Relaxed structures from a DFT study of an O vacancy holding one H in amorphous Sn-Zn oxide (Sn:Zn = 1:1)

They can include metastable forms and reference structures, such as a clean host or a free molecule. Learned potentials proposed many of the starting structures, and made any amorphous part.

A periodic cell (HO92Sn31Zn31, charge +1), relaxed in r2SCAN:
155
Lattice="12.5243 0 0 0 12.5243 0 0 0 12.5243" pbc="T T T"
Zn 4.853 5.539 0.084
Sn 11.835 5.896 0.066
Zn 1.07 10.421 0.069
Sn 6.073 1.913 0.189
O 7.859 3.109 0.208
O 1.012 6.889 0.23
O 3.984 1.456 0.264
Sn 4.177 8.736 0.272
Zn 8.213 11.441 0.349
O 6.169 8.824 0.422
O 9.75 0.269 0.456
O 1.514 2.157 0.947
O 10.906 7.509 0.923
Zn 2.584 0.284 1.022
Sn 3.245 3.188 1.217
O 3.997 6.95 1.247
O 5.242 3.778 1.278
Zn 2.037 6.238 1.65
O 12.267 4.815 1.662
Zn 11.655 9.109 1.786
Sn 12.388 2.888 1.868
Zn 8.568 3.756 1.942
Sn 9.082 7.319 1.94
O 0.765 10.052 1.93
O 10.273 2.623 2.021
O 6.397 1.615 2.157
Zn 6.387 9.471 2.242
O 4.304 9.553 2.225
O 7.812 10.832 2.157
O 9.396 5.445 2.329
Sn 10.216 0.653 2.361
O 12.232 0.864 2.446
O 2.438 4.534 2.439
O 7.256 7.707 2.743
O 10.853 11.294 2.714
O 9.974 8.891 2.804
O 2.385 12.026 2.785
Zn 6.823 12.519 2.998
Zn 4.091 7.561 3.127
O 3.73 2.353 3.175
O 2.161 7.375 3.205
Sn 0.397 11.552 3.185
Sn 5.719 3.209 3.349
O 8.69 0.342 3.584
O 7.594 3.916 3.631
Sn 9.17 10.489 3.668
Sn 3.748 10.879 3.75
O 0.434 3.166 3.852
O 5.695 11.23 3.853
Sn 2.648 3.759 4.321
Zn 9.06 5.037 4.314
O 4.574 4.556 4.431
O 0.058 9.865 4.449
Zn 12.454 5.01 4.63
O 9.133 6.978 4.66
O 12.115 7.018 4.668
O 5.166 7.542 4.675
Sn 1.241 8.212 4.671
Sn 7.198 7.66 4.78
O 2.914 9.468 4.844
O 7.786 9.576 4.836
O 5.96 2.057 5
O 0.242 12.399 5.088
Zn 12.285 1.812 5.179
O 1.745 5.2 5.312
O 9.934 11.411 5.292
Zn 4.272 1.306 5.358
O 3.579 12.086 5.406
Zn 9.011 0.645 5.551
O 10.689 4.923 5.634
Zn 6.483 10.804 5.654
O 10.374 1.92 5.844
O 2.759 2.424 5.919
Zn 5.095 5.609 5.957
Sn 10.636 7.104 6.044
Sn 11.631 10.755 6.024
O 6.969 6.249 6.159
Zn 3.961 8.361 6.213
O 7.324 12.486 6.221
Zn 1.936 12.021 6.266
Zn 6.933 2.867 6.414
O 1.842 7.81 6.546
O 10.583 9.088 6.48
O 0.175 2.969 6.709
O 5.513 9.464 6.686
Zn 2.074 5.867 7.087
O 0.851 10.491 7.083
Sn 10.738 3.469 7.153
O 8.623 3.722 7.347
O 3.971 6.582 7.289
O 5.897 4.326 7.352
O 9.245 6.742 7.538
Sn 1.873 2.488 7.799
O 11.932 7.131 7.753
O 1.372 0.475 7.916
O 7.815 10.387 7.922
Sn 7.552 5.643 8.037
Zn 0.756 8.532 7.952
Zn 9.591 9.794 8.05
O 11.068 11.418 7.951
O 6.551 1.821 8.149
Sn 7.148 12.36 8.193
O 1.792 4.411 8.376
O 3.731 2.103 8.634
Sn 6.139 9.382 8.563
O 11.22 2.275 8.826
O 10.884 4.784 8.839
O 6.292 7.187 8.866
Sn 0.402 11.478 8.858
Zn 10.522 0.512 8.975
Zn 8.29 2.517 8.96
Sn 5.329 3.284 9.015
O 4.1 8.945 9.08
O 8.673 0.566 9.184
Sn 10.508 6.76 9.164
O 5.68 11.417 9.155
Sn 4.241 6.842 9.291
H 2.891 11.742 9.38
O 7.1 4.241 9.608
O 10.051 8.721 9.553
O 1.097 9.692 9.581
O 4.223 4.839 9.742
O 2.261 6.644 9.86
O 8.632 6.253 10.011
Sn 3.095 10.268 10.244
O 1.774 2.469 10.341
O 11.952 12.428 10.338
Sn 11.266 3.554 10.432
Sn 2.182 4.593 10.377
O 6.904 9.371 10.41
O 9.268 2.976 10.559
Zn 3.541 1.732 10.722
O 5.422 2.343 10.841
O 11.584 7.22 10.889
Zn 1.138 7.716 11.029
O 0.268 4.727 11.059
Zn 6.134 11.161 11.108
O 4.805 7.313 11.238
Sn 8.253 4.659 11.277
Sn 6.887 7.677 11.436
Zn 0.681 1.247 11.521
Sn 10.24 8.767 11.564
O 9.248 10.524 11.577
O 4.409 10.541 11.727
Zn 10.841 11.634 11.736
O 2.37 9.094 11.809
O 10.234 4.859 11.882
O 11.612 2.3 12.033
O 1.708 12.129 11.973
O 6.78 0.066 12.227
O 3.148 4.494 12.175
O 6.82 5.773 12.15
Zn 9.588 2.054 12.284
O 11.735 9.932 12.255
O 8.658 7.815 12.452

A periodic cell (HO92Sn31Zn31, charge +1), relaxed in HSE06:
155
Lattice="12.5243 0 0 0 12.5243 0 0 0 12.5243" pbc="T T T"
Zn 4.845 5.548 0.093
Sn 11.824 5.874 0.054
Zn 1.064 10.424 0.058
Sn 6.065 1.921 0.196
O 7.848 3.115 0.2
O 3.979 1.482 0.285
O 0.984 6.872 0.252
Sn 4.163 8.742 0.28
Zn 8.217 11.458 0.338
O 9.761 0.271 0.442
O 6.148 8.82 0.442
O 10.885 7.494 0.891
Zn 2.561 0.318 1.044
O 1.506 2.183 0.987
Sn 3.242 3.204 1.225
O 3.979 6.969 1.248
O 5.232 3.787 1.292
O 12.248 4.794 1.641
Zn 2.027 6.248 1.672
Zn 11.65 9.098 1.752
Sn 12.4 2.892 1.926
Zn 8.575 3.758 1.934
Sn 9.076 7.32 1.911
O 0.745 10.062 1.922
O 10.292 2.607 1.996
O 6.38 1.624 2.155
O 4.289 9.562 2.222
O 7.823 10.839 2.158
Sn 10.225 0.642 2.337
O 9.382 5.46 2.323
Zn 6.387 9.481 2.255
O 12.226 0.863 2.474
O 2.433 4.534 2.452
O 7.277 7.712 2.743
O 10.852 11.289 2.7
O 9.969 8.879 2.779
O 2.371 12.005 2.793
Zn 6.835 0.005 2.998
Zn 4.078 7.591 3.138
O 3.732 2.374 3.182
O 2.153 7.371 3.236
Sn 0.387 11.543 3.184
Sn 5.723 3.215 3.347
O 8.71 0.359 3.559
O 7.588 3.926 3.614
Sn 9.177 10.471 3.643
Sn 3.744 10.881 3.747
O 5.686 11.231 3.84
O 0.434 3.171 3.878
Sn 2.671 3.773 4.326
Zn 9.068 5.046 4.303
O 4.589 4.554 4.438
O 0.071 9.863 4.451
Zn 12.471 5.01 4.688
O 9.141 6.978 4.677
O 12.131 7.025 4.712
O 5.193 7.552 4.67
Sn 1.246 8.22 4.69
Sn 7.215 7.654 4.774
O 2.93 9.46 4.83
O 7.787 9.568 4.809
O 5.96 2.067 4.992
O 0.228 12.385 5.081
Zn 12.275 1.806 5.199
Zn 4.265 1.31 5.329
O 1.766 5.184 5.333
O 9.94 11.387 5.254
O 3.571 12.088 5.386
Zn 9.026 0.625 5.527
O 10.697 4.922 5.65
Zn 6.487 10.794 5.644
O 10.366 1.928 5.854
O 2.763 2.434 5.91
Zn 5.117 5.619 5.966
Sn 11.626 10.747 6.012
Sn 10.638 7.105 6.055
O 6.98 6.275 6.179
Zn 3.982 8.366 6.219
O 7.336 12.473 6.229
Zn 1.93 12.021 6.252
Zn 6.908 2.87 6.432
O 1.856 7.82 6.549
O 10.588 9.088 6.477
O 0.173 2.95 6.737
O 5.515 9.482 6.711
Zn 2.099 5.87 7.101
O 0.84 10.497 7.066
Sn 10.733 3.468 7.156
O 3.983 6.587 7.306
O 8.627 3.738 7.359
O 5.906 4.337 7.368
O 9.259 6.735 7.535
Sn 1.893 2.494 7.781
O 11.924 7.15 7.758
O 1.398 0.477 7.92
Zn 0.753 8.545 7.941
O 7.815 10.381 7.947
O 11.08 11.423 7.923
Sn 7.567 5.641 8.047
Zn 9.593 9.776 8.052
O 6.544 1.817 8.157
Sn 7.15 12.355 8.189
O 1.809 4.397 8.382
O 3.735 2.128 8.632
Sn 6.145 9.381 8.576
O 11.171 2.284 8.818
O 10.92 4.787 8.821
Sn 0.407 11.49 8.829
O 6.297 7.187 8.876
Zn 10.52 0.505 8.962
Zn 8.288 2.513 8.958
Sn 5.334 3.288 9.023
O 4.112 8.931 9.089
O 5.691 11.418 9.149
O 8.668 0.559 9.167
Sn 10.514 6.746 9.159
Sn 4.257 6.829 9.302
H 2.92 11.74 9.43
O 7.087 4.24 9.611
O 10.036 8.694 9.559
O 1.115 9.73 9.552
O 4.224 4.834 9.748
O 2.281 6.625 9.87
O 8.655 6.199 9.966
Sn 3.095 10.236 10.233
O 11.947 12.402 10.307
O 1.792 2.476 10.357
Sn 11.251 3.563 10.413
Sn 2.182 4.579 10.378
O 6.879 9.367 10.424
O 9.255 2.993 10.555
Zn 3.548 1.739 10.729
O 5.422 2.343 10.85
O 11.577 7.204 10.882
O 0.264 4.723 11.044
Zn 1.153 7.67 11.052
Zn 6.096 11.183 11.105
O 4.798 7.319 11.246
Sn 8.245 4.658 11.262
Zn 0.67 1.255 11.507
Sn 6.858 7.696 11.462
Sn 10.237 8.744 11.556
O 9.254 10.496 11.596
O 4.388 10.521 11.725
Zn 10.843 11.608 11.718
O 2.363 9.086 11.801
O 10.224 4.859 11.87
O 11.599 2.294 11.964
O 1.671 12.154 12.014
O 6.821 5.784 12.12
O 6.759 0.07 12.242
O 3.142 4.492 12.178
O 11.733 9.902 12.233
Zn 9.606 2.072 12.283
O 8.644 7.807 12.434

A periodic cell (HO92Sn31Zn31, net moment 1 μB), relaxed in r2SCAN:
155
Lattice="12.5243 0 0 0 12.5243 0 0 0 12.5243" pbc="T T T"
O 8.727 7.952 0.041
Zn 4.867 5.557 0.063
O 1.039 6.933 0.083
Zn 1.073 10.367 0.076
Sn 6.055 1.891 0.16
O 7.844 3.095 0.214
Sn 4.227 8.738 0.188
O 3.995 1.442 0.26
O 6.215 8.789 0.387
Zn 8.257 11.471 0.37
O 9.785 0.279 0.498
O 1.513 2.153 0.908
Zn 2.604 0.286 1.031
Sn 3.242 3.188 1.149
O 10.989 7.405 1.076
O 3.982 6.977 1.19
O 5.236 3.762 1.257
Zn 2.021 6.242 1.543
O 12.337 4.812 1.551
Sn 12.381 2.894 1.808
Zn 11.688 9.057 1.794
Zn 8.533 3.757 1.947
O 0.771 10.04 1.944
O 10.269 2.637 2.016
Sn 9.156 7.311 2.002
O 6.385 1.586 2.134
Zn 6.42 9.458 2.187
O 4.336 9.55 2.193
O 7.827 10.838 2.156
Sn 10.234 0.676 2.403
O 2.454 4.549 2.376
O 9.353 5.42 2.403
O 12.251 0.885 2.457
O 7.291 7.717 2.727
O 10.009 8.915 2.84
O 10.868 11.324 2.759
O 2.396 12.01 2.79
Zn 6.826 12.518 3.012
O 3.685 2.334 3.133
O 2.1 7.37 3.13
Zn 4.032 7.608 3.077
Sn 0.409 11.551 3.19
Sn 5.677 3.173 3.318
O 8.701 0.319 3.613
O 7.553 3.856 3.635
Sn 9.187 10.503 3.688
Sn 3.753 10.845 3.739
O 0.406 3.195 3.811
O 5.691 11.236 3.859
Sn 2.596 3.753 4.255
O 4.529 4.518 4.396
Zn 8.943 5.04 4.365
O 0.086 9.866 4.461
Zn 12.415 5.005 4.64
O 5.136 7.532 4.625
Sn 1.211 8.169 4.643
O 9.116 7.006 4.67
O 12.067 6.997 4.663
Sn 7.163 7.683 4.743
O 2.928 9.394 4.803
O 7.786 9.588 4.837
O 5.888 2.006 4.964
O 0.253 12.405 5.091
Zn 12.304 1.825 5.167
Zn 4.179 1.292 5.301
O 1.732 5.207 5.268
O 9.952 11.373 5.349
O 3.565 12.039 5.405
Zn 9.042 0.615 5.586
O 10.63 4.92 5.644
Zn 6.481 10.823 5.651
O 10.388 1.907 5.835
O 2.655 2.389 5.845
Zn 5.029 5.615 5.877
O 6.96 6.119 5.964
Sn 10.595 7.079 6.059
Sn 11.692 10.755 6.053
Zn 3.963 8.366 6.189
O 7.318 12.514 6.214
Zn 1.947 12.026 6.316
Zn 6.876 2.773 6.385
O 1.741 7.771 6.531
O 10.666 9.061 6.521
O 0.144 3.01 6.693
O 5.54 9.442 6.655
Sn 10.699 3.466 7.145
Zn 2.064 5.85 7.057
O 0.922 10.471 7.096
O 3.946 6.611 7.238
O 8.568 3.675 7.265
O 5.848 4.295 7.293
O 9.11 6.726 7.563
Sn 1.848 2.475 7.778
O 11.805 6.98 7.762
O 1.369 0.464 7.948
Sn 7.441 5.594 7.881
Zn 0.609 8.415 7.925
O 7.83 10.392 7.88
Zn 9.631 9.869 8.021
O 11.146 11.381 7.977
O 6.559 1.82 8.181
Sn 7.181 12.359 8.188
O 1.788 4.405 8.343
O 3.755 2.147 8.496
Sn 6.168 9.36 8.543
O 6.263 7.173 8.693
O 11.234 2.304 8.823
Zn 10.64 0.495 8.948
Zn 8.312 2.519 8.926
O 10.649 4.769 8.891
Sn 0.505 11.335 8.944
O 8.771 0.584 9.043
Sn 5.323 3.304 9.006
O 4.141 9.027 9.117
Sn 10.364 6.763 9.197
O 5.739 11.393 9.163
Sn 4.235 6.892 9.261
O 9.978 8.743 9.51
O 7.128 4.316 9.554
O 0.704 9.391 9.587
O 4.234 4.87 9.697
O 2.277 6.648 9.827
H 3.492 12.402 10.008
O 1.84 2.47 10.312
Sn 2.198 4.595 10.343
O 8.542 6.427 10.251
Sn 3.205 10.54 10.266
O 12.001 12.417 10.341
Sn 11.229 3.554 10.44
O 6.979 9.303 10.374
Zn 3.579 1.505 10.533
O 9.223 2.944 10.569
O 5.395 2.363 10.815
O 11.44 7.23 10.908
Zn 1.156 7.854 10.909
O 0.251 4.741 10.97
Zn 6.276 11.091 11.105
O 4.898 7.288 11.188
Sn 8.241 4.653 11.287
Sn 7.016 7.622 11.443
Zn 0.729 1.26 11.489
Sn 10.204 8.855 11.501
O 9.252 10.636 11.494
O 2.437 9.193 11.739
O 4.533 10.569 11.757
Zn 10.891 11.685 11.757
O 10.226 4.823 11.896
O 11.618 2.291 12.026
O 1.659 12.109 12.043
O 6.849 0.089 12.165
O 3.144 4.539 12.151
Zn 9.575 2.051 12.306
O 6.854 5.752 12.255
O 11.688 9.932 12.319
Sn 11.851 5.929 12.521

A periodic cell (HO92Sn31Zn31, net moment 1 μB), relaxed in HSE06:
155
Lattice="12.5243 0 0 0 12.5243 0 0 0 12.5243" pbc="T T T"
O 8.72 7.95 0.031
Zn 4.867 5.562 0.077
O 1.024 6.898 0.102
Zn 1.079 10.372 0.082
Sn 6.041 1.898 0.165
O 7.835 3.099 0.205
Sn 4.233 8.729 0.191
O 3.992 1.466 0.296
Zn 8.258 11.489 0.347
O 6.21 8.773 0.386
O 9.793 0.285 0.478
O 1.495 2.186 0.941
Zn 2.582 0.315 1.047
O 10.975 7.395 1.044
Sn 3.237 3.2 1.156
O 3.976 6.989 1.196
O 5.223 3.773 1.274
O 12.303 4.795 1.55
Zn 2.022 6.252 1.568
Zn 11.684 9.048 1.772
Sn 12.398 2.904 1.886
Zn 8.54 3.757 1.942
O 0.757 10.042 1.949
O 10.294 2.621 1.998
Sn 9.154 7.309 1.972
O 6.375 1.601 2.13
O 7.835 10.842 2.147
Zn 6.432 9.453 2.177
O 4.345 9.559 2.189
Sn 10.247 0.664 2.372
O 2.437 4.539 2.389
O 9.343 5.435 2.4
O 12.248 0.885 2.496
O 7.314 7.713 2.727
O 10.87 11.315 2.734
O 10.002 8.902 2.821
O 2.385 11.987 2.796
Zn 6.835 0.002 2.998
O 3.686 2.351 3.146
Zn 4.026 7.639 3.089
O 2.098 7.363 3.166
Sn 0.402 11.541 3.191
Sn 5.679 3.18 3.315
O 8.721 0.329 3.578
O 7.546 3.869 3.62
Sn 9.189 10.491 3.656
Sn 3.755 10.848 3.734
O 0.414 3.201 3.849
O 5.679 11.261 3.855
Sn 2.617 3.764 4.264
O 4.539 4.521 4.395
Zn 8.95 5.052 4.356
O 0.096 9.861 4.466
O 5.166 7.545 4.623
Zn 12.433 5.013 4.698
O 9.125 7.006 4.7
O 12.085 7.007 4.715
Sn 7.183 7.679 4.733
Sn 1.219 8.178 4.664
O 2.947 9.388 4.784
O 7.781 9.584 4.801
O 5.885 2.02 4.957
O 0.237 12.387 5.088
Zn 12.297 1.815 5.194
Zn 4.168 1.293 5.261
O 1.753 5.193 5.29
O 9.958 11.359 5.3
O 3.55 12.041 5.384
Zn 9.055 0.603 5.55
Zn 6.486 10.82 5.638
O 10.644 4.928 5.67
O 10.379 1.922 5.834
O 2.659 2.4 5.842
Zn 5.049 5.625 5.875
O 6.971 6.139 5.975
Sn 11.675 10.742 6.036
Sn 10.597 7.084 6.082
Zn 3.984 8.373 6.195
O 7.333 12.511 6.221
Zn 1.935 12.023 6.3
Zn 6.849 2.776 6.401
O 1.765 7.784 6.536
O 10.643 9.066 6.509
O 0.14 2.987 6.729
O 5.538 9.467 6.675
Sn 10.69 3.467 7.145
Zn 2.093 5.854 7.071
O 0.896 10.476 7.084
O 3.963 6.61 7.249
O 8.571 3.688 7.277
O 5.855 4.304 7.308
O 9.118 6.712 7.58
Sn 1.87 2.482 7.766
O 11.798 7.03 7.78
O 1.389 0.467 7.948
Sn 7.444 5.594 7.881
Zn 0.635 8.435 7.933
O 7.827 10.389 7.893
O 11.139 11.391 7.943
Zn 9.626 9.855 8.031
O 6.556 1.82 8.188
Sn 7.18 12.355 8.181
O 1.805 4.396 8.35
O 3.763 2.166 8.492
Sn 6.17 9.362 8.547
O 6.271 7.17 8.691
O 11.159 2.313 8.81
Zn 10.614 0.491 8.946
Zn 8.313 2.514 8.925
O 10.682 4.786 8.878
Sn 0.486 11.366 8.904
Sn 5.331 3.308 9.017
O 8.745 0.57 9.063
O 4.15 8.994 9.11
O 5.744 11.396 9.145
Sn 10.368 6.763 9.206
Sn 4.255 6.871 9.266
O 10.001 8.74 9.523
O 7.119 4.338 9.554
O 0.836 9.461 9.58
O 4.235 4.86 9.701
O 2.297 6.63 9.833
H 3.43 12.337 10.044
Sn 3.166 10.446 10.239
O 1.852 2.473 10.313
Sn 2.199 4.579 10.347
O 8.554 6.433 10.261
O 11.989 12.393 10.306
Sn 11.216 3.565 10.418
O 6.96 9.298 10.375
Zn 3.58 1.48 10.493
O 9.205 2.978 10.561
O 5.389 2.355 10.82
O 11.45 7.223 10.905
Zn 1.176 7.811 10.934
O 0.25 4.731 10.961
Zn 6.217 11.118 11.089
O 4.904 7.283 11.187
Sn 8.237 4.662 11.279
Sn 7.012 7.625 11.438
Zn 0.72 1.282 11.489
Sn 10.209 8.834 11.509
O 9.267 10.608 11.514
O 4.502 10.525 11.725
Zn 10.902 11.66 11.748
O 2.433 9.162 11.767
O 11.594 2.28 11.942
O 10.223 4.828 11.881
O 1.593 12.141 12.098
O 6.812 0.085 12.186
O 3.143 4.532 12.151
O 6.86 5.76 12.239
Zn 9.592 2.074 12.296
O 11.698 9.903 12.299
Sn 11.847 5.905 12.516

A periodic cell (HO92Sn31Zn31, charge -1), relaxed in r2SCAN:
155
Lattice="12.5243 0 0 0 12.5243 0 0 0 12.5243" pbc="T T T"
Zn 4.835 5.589 0.002
O 1.002 6.975 0.037
Sn 6.06 1.889 0.143
O 8.696 8.02 0.1
Sn 4.19 8.757 0.122
O 7.837 3.109 0.244
Zn 1.005 10.299 0.154
O 4.003 1.465 0.276
Zn 8.212 11.496 0.314
O 6.175 8.809 0.363
O 9.763 0.287 0.506
O 1.526 2.144 0.892
Sn 3.243 3.224 1.121
O 3.947 6.999 1.135
O 10.96 7.346 1.148
Zn 2.657 0.366 1.178
O 5.235 3.748 1.264
O 12.349 4.814 1.511
Zn 1.986 6.287 1.514
Sn 12.373 2.897 1.767
Zn 11.711 8.979 1.822
O 10.26 2.649 2.019
Zn 8.537 3.781 1.993
O 0.752 10.019 2.002
O 6.372 1.527 2.106
Sn 9.112 7.359 2.074
O 7.833 10.869 2.111
O 4.321 9.544 2.199
Zn 6.413 9.48 2.165
O 2.448 4.582 2.34
Sn 10.249 0.69 2.399
O 12.27 0.89 2.433
O 9.222 5.473 2.513
O 7.263 7.808 2.816
O 10.038 8.949 2.841
O 10.904 11.35 2.753
O 2.408 11.966 2.848
Zn 4.032 7.596 3.049
Zn 6.84 12.488 3.018
O 3.618 2.298 3.085
O 2.079 7.424 3.102
Sn 0.415 11.546 3.233
Sn 5.651 3.112 3.289
O 8.735 0.286 3.634
O 7.514 3.772 3.649
Sn 9.237 10.553 3.66
O 0.395 3.203 3.778
Sn 3.762 10.773 3.794
O 5.697 11.21 3.879
Sn 2.551 3.752 4.208
O 4.499 4.43 4.357
Zn 8.654 5.176 4.462
O 0.165 9.874 4.519
O 5.098 7.401 4.598
Zn 12.36 4.998 4.663
O 12.058 7.005 4.673
O 9.077 7.149 4.727
Sn 1.24 8.131 4.695
O 7.879 9.69 4.796
O 5.845 1.905 4.912
Sn 7.074 7.831 4.873
O 3.003 9.316 4.909
O 0.287 12.431 5.106
Zn 4.104 1.272 5.234
Zn 12.325 1.841 5.168
O 1.706 5.227 5.212
O 10.047 11.352 5.368
O 3.582 11.996 5.437
Zn 9.125 0.573 5.623
Zn 6.587 10.863 5.633
O 10.576 4.942 5.651
O 2.607 2.384 5.796
Zn 5.04 5.598 5.754
O 7.035 5.991 5.798
O 10.431 1.894 5.858
Sn 10.576 7.075 6.069
Sn 11.78 10.767 6.115
O 7.365 0.029 6.235
Zn 6.831 2.615 6.371
Zn 3.983 8.356 6.386
O 5.937 9.126 6.411
Zn 1.984 12.065 6.385
O 0.135 3.096 6.648
O 1.671 7.732 6.602
O 10.842 9.037 6.645
Zn 2.043 5.812 7.025
Sn 10.691 3.487 7.138
O 3.938 6.454 7.148
O 1.014 10.495 7.141
O 8.558 3.612 7.219
O 5.861 4.213 7.222
O 9.053 6.711 7.558
Sn 1.833 2.494 7.74
Sn 7.441 5.496 7.764
O 11.728 6.833 7.783
O 1.347 0.533 7.944
Zn 0.454 8.33 7.94
O 7.913 10.376 7.858
O 11.235 11.372 8.044
Zn 9.735 9.915 8.069
O 6.566 1.771 8.233
Sn 7.254 12.323 8.211
O 1.745 4.406 8.344
Sn 6.258 9.251 8.438
O 3.739 2.215 8.479
O 6.331 7.046 8.601
O 4.254 8.836 8.575
O 11.312 2.338 8.834
O 8.886 0.59 8.942
Zn 8.334 2.504 8.918
O 10.502 4.734 8.934
Zn 10.782 0.514 8.953
Sn 5.339 3.316 8.981
Sn 0.629 11.223 9.035
O 5.762 11.309 9.033
Sn 10.274 6.743 9.214
Sn 4.268 6.873 9.154
O 7.168 4.296 9.509
O 9.849 8.708 9.522
O 0.397 9.259 9.594
O 4.242 4.876 9.674
O 2.306 6.663 9.811
H 3.961 0.114 10.263
Sn 2.184 4.64 10.324
O 6.95 9.267 10.325
O 1.85 2.517 10.378
O 8.52 6.442 10.357
O 12.083 12.419 10.415
Sn 11.204 3.558 10.46
Zn 3.591 1.659 10.556
O 9.21 2.897 10.592
Sn 2.959 11.133 10.64
O 5.403 2.508 10.854
O 0.22 4.769 10.943
O 11.319 7.211 10.937
Zn 1.197 7.919 10.857
Zn 6.226 11.064 10.991
O 4.887 7.353 11.103
Sn 8.207 4.635 11.289
O 9.235 10.671 11.44
Zn 0.743 1.292 11.5
Sn 7.012 7.622 11.452
Sn 10.163 8.871 11.493
Zn 10.868 11.703 11.743
O 2.394 9.269 11.78
O 4.517 10.62 11.767
O 10.194 4.781 11.938
O 6.83 0.101 12.043
O 11.63 2.308 12.073
O 3.136 4.573 12.13
O 1.774 12.073 12.143
O 6.797 5.745 12.244
Zn 9.568 2.075 12.345
O 11.629 9.94 12.371
Sn 11.818 5.948 12.505

A periodic cell (HO92Sn31Zn31, charge -1), relaxed in HSE06:
155
Lattice="12.5243 0 0 0 12.5243 0 0 0 12.5243" pbc="T T T"
Zn 4.83 5.599 0.004
O 0.988 6.96 0.036
Sn 6.053 1.895 0.147
O 8.689 8.014 0.093
Sn 4.196 8.756 0.113
O 7.828 3.115 0.241
Zn 1.002 10.293 0.171
O 3.999 1.483 0.287
Zn 8.213 11.513 0.303
O 6.171 8.799 0.353
O 9.771 0.293 0.492
O 1.518 2.156 0.914
Sn 3.237 3.233 1.117
O 3.94 7.018 1.13
O 10.948 7.329 1.14
Zn 2.643 0.386 1.191
O 5.22 3.747 1.274
O 12.328 4.793 1.491
Zn 1.986 6.302 1.521
Sn 12.381 2.897 1.801
Zn 11.692 8.975 1.806
O 10.274 2.631 2.007
Zn 8.541 3.786 1.995
Sn 9.106 7.361 2.05
O 0.727 10.023 2.013
O 6.356 1.534 2.101
O 7.836 10.875 2.107
Zn 6.426 9.471 2.152
O 4.332 9.555 2.198
O 2.436 4.576 2.338
Sn 10.26 0.675 2.375
O 12.266 0.884 2.446
O 9.198 5.492 2.523
O 10.906 11.344 2.746
O 7.283 7.809 2.822
O 10.02 8.944 2.825
O 2.397 11.941 2.845
Zn 6.846 12.492 3.007
O 3.609 2.308 3.088
O 2.074 7.42 3.127
Zn 4.025 7.625 3.056
Sn 0.409 11.54 3.243
Sn 5.644 3.114 3.283
O 8.758 0.282 3.612
O 7.493 3.783 3.631
Sn 9.238 10.55 3.641
O 0.399 3.202 3.786
Sn 3.761 10.773 3.792
O 5.679 11.24 3.886
Sn 2.556 3.758 4.202
O 4.496 4.428 4.349
Zn 8.617 5.202 4.457
O 0.186 9.877 4.535
O 5.125 7.408 4.591
Zn 12.367 5.002 4.696
O 12.066 7.016 4.708
Sn 1.243 8.136 4.71
O 9.078 7.165 4.768
O 7.869 9.699 4.76
O 5.833 1.917 4.903
Sn 7.087 7.84 4.878
O 3.023 9.305 4.894
O 0.272 12.421 5.104
Zn 4.087 1.27 5.19
Zn 12.319 1.843 5.188
O 1.713 5.209 5.22
O 10.059 11.33 5.343
O 3.557 11.999 5.416
Zn 9.147 0.556 5.602
Zn 6.591 10.867 5.62
O 10.596 4.948 5.684
Zn 5.053 5.605 5.74
O 2.61 2.397 5.788
O 7.044 5.997 5.8
O 10.427 1.904 5.872
Sn 10.578 7.07 6.088
Sn 11.781 10.76 6.115
O 7.381 0.028 6.241
Zn 6.799 2.607 6.386
Zn 4.008 8.357 6.391
O 5.974 9.116 6.413
Zn 1.976 12.071 6.39
O 1.671 7.736 6.601
O 0.132 3.082 6.677
O 10.858 9.035 6.651
Zn 2.063 5.812 7.026
Sn 10.689 3.489 7.148
O 3.95 6.452 7.148
O 1.007 10.508 7.147
O 8.567 3.622 7.235
O 5.87 4.214 7.234
O 9.052 6.694 7.574
Sn 1.855 2.499 7.723
Sn 7.444 5.488 7.763
O 11.707 6.843 7.799
Zn 0.44 8.329 7.935
O 7.919 10.374 7.868
O 1.369 0.549 7.954
O 11.243 11.374 8.031
Zn 9.742 9.906 8.075
O 6.567 1.768 8.24
Sn 7.264 12.32 8.204
O 1.766 4.393 8.347
Sn 6.273 9.245 8.435
O 3.748 2.235 8.486
O 6.339 7.036 8.594
O 4.283 8.816 8.556
O 11.266 2.348 8.837
Zn 10.78 0.512 8.945
Zn 8.337 2.498 8.92
O 10.515 4.743 8.938
O 8.876 0.577 8.959
Sn 5.349 3.323 8.99
Sn 0.628 11.217 9.033
O 5.781 11.308 9.014
Sn 4.285 6.863 9.149
Sn 10.263 6.737 9.223
O 7.165 4.304 9.511
O 9.857 8.699 9.531
O 0.418 9.262 9.59
O 4.249 4.875 9.672
O 2.33 6.649 9.814
H 3.948 0.098 10.262
Sn 2.187 4.634 10.322
O 6.94 9.254 10.32
O 1.864 2.527 10.399
O 8.516 6.442 10.367
O 12.085 12.398 10.4
Zn 3.601 1.667 10.549
Sn 11.194 3.569 10.456
O 9.2 2.918 10.595
Sn 2.929 11.144 10.665
O 5.413 2.504 10.857
O 0.218 4.766 10.931
O 11.294 7.198 10.943
Zn 1.226 7.912 10.858
Zn 6.197 11.078 10.971
O 4.892 7.357 11.095
Sn 8.202 4.636 11.284
Sn 7.008 7.618 11.445
Zn 0.736 1.305 11.488
Sn 10.157 8.855 11.494
O 9.238 10.648 11.455
O 4.5 10.605 11.745
Zn 10.868 11.68 11.732
O 2.396 9.268 11.803
O 10.188 4.782 11.931
O 11.625 2.311 12.037
O 6.804 0.101 12.058
O 3.137 4.568 12.125
O 6.797 5.748 12.228
O 1.765 12.076 12.157
Zn 9.584 2.099 12.35
O 11.626 9.914 12.359
Sn 11.814 5.938 12.497
